Simulation summary

InAlSe2, sheet / PBE (remark: doubtful) / ionization potential 6.14 eV
ScLuO3, (001) film, about 12 Å thick (on the ordered crystal's own axes), with Se for the outermost O / PW91 / ionization potential 4.80 eV
InSb3Te6, two-dimensional crystal / HSEsol (remark: doubtful) / ionization potential 5.15 eV
orthorhombic TiSnSe4 (110) surface (space group Imma), 7.8 Å thick / PBEsol / ionization potential 5.72 eV
SiO2, (001) film, about 8 Å thick, with Hf for the outermost Si / HSE06 / ionization potential 3.59 eV
β-beryllium oxide (001) surface, 6.7 Å thick / PBE+D3 / ionization potential 6.88 eV
orthorhombic antimony telluride (space group Pnma), two-dimensional crystal, number of layers: 1 / PBE+D3(BJ) / ionization potential 4.79 eV
α-tin monoxide, two-dimensional crystal, 2-layer / optB88-vdW / ionization potential 4.55 eV [observed: SnO (P4/nmm): ionisation energy = 4.65 eV (film, p-type, measured in air, photoelectron spectroscopy in air)]
tetragonal ZnCd3Se4 (space group I-42m), two-dimensional crystal, 3-layer / LDA / ionization potential 5.89 eV
Mg3Zn2O5 (space group C2/m), (100) surface, 17.3 Å film / HSE06+D4 / ionization potential 5.43 eV
rhombohedral InGaAs2 (11-20) surface (space group R3m), 6.3 Å thick / PBE / ionization potential 4.97 eV
trigonal Ga2AlPAs2 (11-20) surface (space group P3m1), 4.0 Å thick / LDA / ionization potential 5.56 eV